Computed values

Calculations on the reaction BN* → B* + N* on Rh(211) with harmonic transition-state theory on RPBE//rev-vdW-DF2 yield a log10(k_f/s⁻¹) at 200 °C of 1.3, a log10(k_f/s⁻¹) at 300 °C of 3.3, a log10(k_f/s⁻¹) at 400 °C of 4.7 and a log₁₀(k_−1/s⁻¹), reverse step, per site with θ = 1 for each reacting adsorbate, T = 300 °C of 3.7.
With harmonic transition-state theory on optB88-vdW//rev-vdW-DF2, we obtain for the reaction Mo(acac)* + H* → Mo* + Hacac* on Mo(110) (Hacac: acetylacetone (enol), acac: acetylacetonate) (remark: the same calculation in rev-vdW-DF2 missed its lab check on barriers; the barrier may be far too high, as the path may not begin at the reactant's lowest pose; only an estimate, as no saddle converged) a log10 of the site-normalized forward rate constant in s⁻¹ at unit coverages, 200 °C of -3.9, a log10 of the site-normalized forward rate constant in s⁻¹ at unit coverages, 300 °C of -1.1, a log10 of the site-normalized forward rate constant in s⁻¹ at unit coverages, 400 °C of 0.9 and a log₁₀(k_−1/s⁻¹), reverse step, per site with θ = 1 for each reacting adsorbate, T = 300 °C of 10.1.
Calculations on the H-transfer step from adsorbed CCH2OH to the Ru(0001) surface, CCH2OH* → CCHOH* + H* with harmonic transition-state theory on RPBE//rev-vdW-DF2 yield a log10(k_f/s⁻¹) at 200 °C of 12.9, a log10(k_f/s⁻¹) at 300 °C of 12.9, a log10(k_f/s⁻¹) at 400 °C of 12.9 and a log₁₀(k_−1/s⁻¹), reverse step, per site with θ = 1 for each reacting adsorbate, T = 300 °C of 7.7.
Calculations on the H-transfer step from adsorbed CHOH to the Ir(111) surface, CHOH* → COH* + H* with harmonic transition-state theory on optB88-vdW//rev-vdW-DF2 (remark: the same calculation in rev-vdW-DF2 missed its lab check on barriers) yield a log10(k_f/s⁻¹) at 200 °C of 8.3, a log10(k_f/s⁻¹) at 300 °C of 9.0, a log10(k_f/s⁻¹) at 400 °C of 9.5 and a log₁₀(k_−1/s⁻¹), reverse step, per site with θ = 1 for each reacting adsorbate, T = 300 °C of 3.1.